formula, space group, method, distance to the next valence band [eV]
BaCa2OsO6(O2), P-1, DFT-r2SCAN, 0.68
CdBaAsI, #166, r2SCAN+rVV10, 0.00
SnTiNa2Cl8, #10, r2SCAN+rVV10, 1.71
BiSr2I, #166, r2SCAN+rVV10, 0.00
Ag2BaGeS4, #23, DFT-r2SCAN, 1.53
C8H10O5, #4, r2SCAN+rVV10, 0.00
Li2ZnCl4, Pnma, DFT-r2SCAN, 0.00
AlSiCN, #156, DFT-r2SCAN, 0.00